Computed values

Within r2SCAN, Sr2ZnSbO6 (Fm-3m) is found to have a ΔEf of -2.16 eV atom⁻¹.

TlCu2SbS4 (C222) was studied in r2SCAN, where its r2SCAN BTE mean free path Λ50 at 50% thermal conductivity accumulation at room temperature equals 3.0 nm and its relative weight of four-phonon processes in the scattering of heat-conducting phonons at room temperature (r2SCAN Boltzmann transport) equals 26.2 %.